Computed values

crystal & space group & functional & result \\
\hline
Ca3Y4S8 & C2/m & r2SCAN & ρλ product along the least favorable axis 32.2 ×10⁻¹⁶ Ω m² \\
BaMn4O8 (barium manganese oxide) & I4/m & r2SCAN+U & bulk modulus K 167 GPa \\
Ba3Fe2O6 (barium iron oxide) & I4/mmm & HSE06 & magnitude of the largest Fe magnetic moment within atomic spheres 3.78 μ_B; magnitude of the largest O magnetic moment within atomic spheres 0.21 μ_B \\
Y2InNpO8 (yttrium indium neptunium oxide) & Cmmm & r2SCAN shifted to the HSE06 gap & refractive index na at 589 nm 2.19; index of refraction for b-polarized light (589 nm) 2.09; c-axis refractive index at 589 nm 2.25 \\
Sc-V-Ni compound ScV2Ni9 & P4/mmm & r2SCAN & nearest-neighbour V–Ni distance 2.44 Å; shortest Ni–Ni bond length 2.48 Å; nearest-neighbour Sc–Ni distance 2.52 Å \\
Cs3(HSeO4)(SeO4) & P21/m & r2SCAN shifted to the HSE06 gap & direct absorption onset at α = 1 μm⁻¹ 6.53 eV; theoretical offset of the absorption onset above the band gap 0.72 eV; direct absorption onset at α = 10 μm⁻¹ 7.19 eV; direct optical absorption coefficient α at λ = 589 nm 0.00 per μm; theoretical maximum power conversion efficiency of a 0.5 μm thick solar cell from direct absorption 0.0 % \\
Rb2HfIBr5 & I4mm & r2SCAN+rVV10 & density of states effective mass for electrons 5.5 m₀; effective density of states in the conduction band at room temperature 3.2e+20 cm⁻³; energy difference between the first and second conduction bands 0.00 eV; effective mass of holes 1.1 m₀; DOS effective mass m*_DOS (holes) 2.6 m₀; valence band effective density of states Nv at room temperature 1.1e+20 cm⁻³ \\
FeSeS & P213 & r2SCAN & splitting of the top two valence bands 0.00 eV \\
MgFeSi4O10 & P4/ncc & r2SCAN+U & VB1–VB2 splitting in the spin channel of the VBM 0.00 eV; ΔE to VB top of opposite spin 0.42 eV \\
Ti4InBiN2 (titanium indium bismuth nitride) & P-6m2 & r2SCAN & formation energy per atom -1.05 eV/atom \\
LiAgSn2Br6 (lithium silver tin bromide) & R3 & r2SCAN+rVV10 & energy above hull (E_hull) 36 meV per atom; cohesive energy (E_coh) 2.96 eV/atom; ρ 4.60 g/cc; formation energy per atom including spin-orbit coupling -0.889 eV/atom \\
V-Co-Au compound V6CoAu & Pm-3 & r2SCAN & elastic stiffness C11 352 GPa; elastic stiffness C12 88.1 GPa; elastic stiffness C44 76.8 GPa \\
RbLiSe (rubidium lithium selenide) & P4/nmm & r2SCAN+rVV10 & shear modulus μ 14.3 GPa; Young's modulus E 36.1 GPa; Poisson's ratio σ 0.26; ρ 3.65 g/cc; bulk modulus B 25.6 GPa; elastic anisotropy index Aᵁ 0.75 \\
ZrSnSeS3 & Pmn21 & r2SCAN+rVV10 & shear modulus μ 18.9 GPa; Young's modulus E 47.7 GPa; Poisson's ratio σ 0.26; ρ 4.41 g/cc; bulk modulus B 25.4 GPa; elastic anisotropy index Aᵁ 4.8 \\
Nb-Ni-Al compound Nb2Ni9Al & P4/mmm & r2SCAN & average imaginary part of the interband relative permittivity (800–2500 nm) 42 \\
MgGa2VO6 (magnesium gallium vanadium oxide) & P1 & r2SCAN+U & bulk-to-shear modulus ratio 2.18; longitudinal speed of sound 7.84 km/s; shear sound velocity 4.19 km/s; mean sound speed 4.68 km/s; Debye characteristic temperature 650 K; minimum lattice thermal conductivity 2.0 W m-1 K-1 \\
Pd-Cu-Ag compound Pd2CuAg6 & C2/m & r2SCAN & 450 nm reflectance 56 %; 550 nm reflectance 62 %; 633 nm reflectance 67 %; 650 nm reflectance 68 % \\
AsSe2 & C2 & r2SCAN+rVV10 & electron effective mass m* (in-plane) 0.86 m₀; density of states effective mass for electrons 2.1 m₀; effective density of states in the conduction band at room temperature 7.6e+19 cm⁻³; energy difference between the first and second conduction bands 0.03 eV; effective mass of holes 0.51 m₀; mh* (∥ layers) 0.35 m₀ \\
SrYCuSeS2 & Cmcm & r2SCAN shifted to the HSE06 gap & refractive index na at 589 nm 2.60; index of refraction for b-polarized light (589 nm) 2.51; c-axis refractive index at 589 nm 2.62 \\
Hf3GeCN & P-3m1 & r2SCAN & number of electrons in occupied 5d states per Hf atom 2.8; barycentre of the filled part of the Hf 5d band referenced to the Fermi energy -3.63 eV; number of electrons in occupied 4s states per Ge atom 1.4; barycentre of the filled part of the Ge 4s band referenced to the Fermi energy -9.01 eV; number of electrons in occupied 4p states per Ge atom 2.8; barycentre of the filled part of the Ge 4p band referenced to the Fermi energy -3.28 eV \\
Tl4Sc3NpSe8 & R-3m & HSE06 & theoretical VBM–CBM gap 1.19 eV \\
CuNpSe2 (copper neptunium selenide) & P21/c & r2SCAN & bulk-to-shear modulus ratio 1.88; longitudinal speed of sound 3.63 km/s; shear sound velocity 2.03 km/s; mean sound speed 2.26 km/s; Debye characteristic temperature 239 K; minimum lattice thermal conductivity 0.54 W m-1 K-1 \\
Y2Rh3Sb (yttrium rhodium antimonide) & P63/mmc & r2SCAN & average atomic basin volume of yttrium from Bader analysis 15.1 Å3; average atomic basin volume of rhodium from Bader analysis 20.7 Å3; average atomic basin volume of antimony from Bader analysis 20.9 Å3 \\
Gd-Y-Au compound GdY3Au4 & Pm & r2SCAN & number of electrons in occupied 5d states per Gd atom 2.2; barycentre of the filled part of the Gd 5d band referenced to the Fermi energy -2.44 eV; number of electrons in occupied 4f states per Gd atom 7.1; barycentre of the filled part of the Gd 4f band referenced to the Fermi energy -5.74 eV; number of electrons in occupied 4d states per Y atom 2.1; barycentre of the filled part of the Y 4d band referenced to the Fermi energy -2.42 eV \\